First-principles data

Task: estimate the DFT (PBE) result for AlInCu2Se4 (I-4).
Answer: computed band gap 0.35 eV

Task: estimate the LDA (VWN) result for Pb3HfNb2O9 (Cmmm) (+2% biaxial strain in the (100) plane).
Answer: computed band gap 0.00 eV

Q: What does DFT-LDA give for V2WMoS8 (P-6m2) (+1.5% biaxial strain in the (0001) plane)?
A: The computed band gap is 0.00 eV.

Q: What does HSE06+D3(BJ) give for Zr3Ge3N8 (R-3m)?
A: The computed band gap is 0.44 eV.

Task: estimate the GW (G0W0 from PBE) result for tetragonal lead titanate (P4mm).
Answer: computed band gap 3.60 eV

Task: estimate the AM05 result for Zr4C3N (R-3m) (-0.8% biaxial strain in the (10-10) plane).
Answer: computed band gap 0.00 eV

Q: What does HSE06 hybrid DFT give for Ti2P3I3 (Pm) (with the lattice vectors of Hf2P3I3)?
A: The computed band gap is 0.00 eV.

Task: estimate the rVV10 result for ReWSe2Te2 (P3m1).
Answer: computed band gap 0.00 eV